An O atom (bonded to 2 In and 1 Ga at 1.87 to 2.17 Å) (the lower in coupling of 2 such) in a-In–Ga–Zn–O with cation ratio In:Ga:Zn = 2:1:1 (sample 7, generated by quenching, no defect introduced) was studied in HSE06 on r2SCAN geometries (remark: such values missed their lab check; a learned potential made the glass), where its nuclear quadrupole coupling constant C_Q of ¹⁷O equals 4.26 MHz.

Within ωB97X-D3(BJ), gaseous SnMe(OH)⁻ (doublet, anion of: hydroxo(methyl)tin) is found to have a charge on the Sn atom from Hirshfeld population analysis (HPA) of -0.27 e, a methyl ligand charge (Hirshfeld) of -0.35 e, a Hirshfeld charge on the OH ligand of -0.38 e, a Hirshfeld spin density on Sn of 0.87, a Hirshfeld spin population ρ$_{s}$(CH₃) of 0.07 and a spin population (Hirshfeld) of the hydroxido ligand of 0.06.

Within ωB97M-V//ωB97X-D3(BJ), the reaction CHBr$_{2}$(g) + e⁻ → CBr$_{2}$⁺(g) + H⁻(g) + e⁻ (remark: not checked against measurements) is found to have a thermochemical reaction threshold ΔE(0 K) of 11.77 eV.

Within HSE06 + one-dimensional multiphonon theory, aluminum-site calcium (Ca$_\text{Al}$) in α-Al$_{2}$O$_{3}$ (R$\bar{3}$c, rhombohedral) (total spin moment of 3 μB in the +2 charge state and 2 μB in the +1 charge state) (remark: the spin is unsure; the carrier changes its orbital on the way; such values missed their lab check badly, and real capture can be far faster) is found to have a direct nonradiative multiphonon hole capture cross section at T = 300 K, initial charge state +1 of 3e-21 cm², a direct nonradiative multiphonon hole capture cross section at T = 150 K, initial charge state +1 of 8.7e-23 cm², a direct nonradiative multiphonon hole capture cross section at T = 450 K, initial charge state +1 of 2.8e-20 cm², a hole trapping coefficient at 300 K via direct multiphonon emission, trap charge state +1 prior to capture of 2.4e-14 cm³/s and an apparent activation energy E$_{σ}$ for hole capture at charge +1, from the cross-section near 300 K of 0.15 eV.

Within ωB97X-D3(BJ), the transition state of the gas-phase ligand exchange Ir(acac)(CO)2 + Al(CH3)2Cl → IrCl(CO)2 + Al(acac)(CH3)2 (singlet path, step 1 of 2; acac: acetylacetonate) is found to have a separation of the aluminum and oxygen atoms between which the reaction forms a bond of 1.87 Å and a MBO of the Al–O bond that forms in the reaction of 0.56.

layered hexagonal (held flat) AlN with B on 16.7% of the cation sites (clamped to the wurtzite phase's (0001) plane at -2% biaxial strain, one quasi-random Al40B8N48 cell) was studied in r2SCAN+rVV10, where its volume per cation equals 19.26 Å³, its c/a ratio equals 1.719 and its average in-plane normal stress, (σ$_{1}$ + σ$_{2}$)/2, tension positive equals -24.7 GPa.

A Si atom (in H4NSi3; bonded to 2 H and N, and to 2 Ir of the surface) of reacted trisilylamine (split into H4NSi3 (on Ir and O) and 5 × H (on Ir)) on Ir(111)-(2×2) with 0.25 ML of O in fcc sites (coverage 0.98 × 10¹⁴ cm⁻²) was studied in RPBE ΔSCF on r2SCAN+rVV10 geometries (remark: not checked against measurements; other products may be lower), where its Si 2p3/2 binding energy shift relative to Si bonded to 3 H and N in gas-phase SiH$_{3}$(NSi$_{2}$H$_{6}$), with the work function of the adsorbate-free surface added equals -1.57 eV.

Within LAK on r2SCAN geometries, an In atom (bonded to 5 O; 3.58 Å from the defect) at an O vacancy holding two H (charge +2; as one H on metal and a hydroxyl; the missing O was bonded to 4 In; nearest metals In at 2.1 Å, In at 2.5 Å, In at 2.8 Å, In at 2.9 Å and In at 3.5 Å) in a-In$_{2}$O$_{3}$ (remark: such values missed their lab check, which had only other elements; a learned potential made the glass; the sign means little, as η is near 1) is found to have a ¹¹⁵In nuclear quadrupole coupling constant (C_Q) of 160 MHz.

the aqueous-phase hydrolysis of the Si-O linkage by H$_{3}$O⁺ in the Si(OH)$_{2}$F-OSiH$_{3}$ cluster representing SiO$_{2}$ (1 M etchant, 2 more waters treated explicitly, associative channel) was studied in ωB97M-V/SMD//B3LYP-D4 (remark: this method missed its lab check; in ωB97M-V/SMD it lies below a neighboring minimum, so is no barrier from that side; the vibrations don't confirm a saddle; probably too high, as the hydronium must stay beside the bond), where its Gibbs free energy of the second transition state (H transfer) relative to the separated reactants at 25 °C equals 74.1 kJ/mol.

Ta(C$_{2}$H$_{5}$)I$_{4}$ adsorbed on the Al-terminated Al$_{3}$Ta(110) surface was studied in RPBE//rev-vdW-DF2 (remark: the same calculation in rev-vdW-DF2 missed its lab check), where its reaction energy to form it from solid tantalum and gaseous CH$_{4}$, HI and H$_{2}$ equals -1.34 eV.

Cleavage through a sheet of Co on Al sites in the (111) plane of Al (Fm-3m) (3.63 Co per nm² or 1 per 4 primitive cells of the plane, neutral cell, cut between atomic planes 2.30 Å apart) was studied in DFT (r2SCAN), where its max. atomic magnetic moment (rigid opening displacement δ = 0.25 Å) equals 1.11 Bohr magnetons, its max. atomic magnetic moment (rigid opening displacement δ = 0.45 Å) equals 1.32 Bohr magnetons, its max. atomic magnetic moment (rigid opening displacement δ = 0.51 Å) equals 1.36 Bohr magnetons, its max. atomic magnetic moment (rigid opening displacement δ = 0.65 Å) equals 1.42 Bohr magnetons, its max. atomic magnetic moment (rigid opening displacement δ = 0.9 Å) equals 1.47 Bohr magnetons and its max. atomic magnetic moment (rigid opening displacement δ = 1.4 Å) equals 1.49 Bohr magnetons.

Within HSE06 on r2SCAN+rVV10 geometries, Cr-doped layered hexagonal AlN (41.7% of cation sites, layers held flat) (σ = 0, single SQS configuration, Al$_{28}$Cr$_{20}$N$_{48}$) (remark: not checked against measurements; an electronic state is unsure) is found to have a valence band offset relative to the wurtzite phase (anion-aligned) of -0.55 eV and a CBO with respect to the wurtzite phase (anion-aligned, positive if higher than in wurtzite) of 0.04 eV.

Within transition-state theory on r2SCAN-D4//PBE0-D3(BJ), the gas-phase reaction BiH2(OEt) → BiH + EtOH (remark: not checked against measurements; the products need a change of spin) is found to have a log10[k∞(200 °C)/s⁻¹] of -2.2, a log10[k∞(300 °C)/s⁻¹] of 0.6 and a log10[k∞(400 °C)/s⁻¹] of 2.5.

Within PBE0-D3(BJ)//ωB97X-D3(BJ), the reaction AlCl2(PH3)(g) → AlCl(PH3)(g) + Cl(g) (remark: not checked against measurements) is found to have a bond strength (BDE, 0 K) of 3.56 eV.

Within ωB97M-V//ωB97X-D3(BJ), the gas-phase dissociation RhF4 → RhF3 + F (remark: not checked against measurements) is found to have a bond strength (BDE, 0 K) of 2.54 eV.

Within ωB97M-V//ωB97X-D3(BJ), gaseous SiBr3I (name: tribromoiodosilane) is found to have a silicon 3s content of the orbital containing the added electron in the relaxed negative ion of 29 %, an iodine 5p content of the orbital containing the added electron in the relaxed negative ion of 27 %, a bromine 4p content of the orbital containing the added electron in the relaxed negative ion of 26 %, a silicon 3p content of the orbital containing the added electron in the relaxed negative ion of 13 % and an RMS radius of the excess-electron orbital in the relaxed anion of 2.5 Å.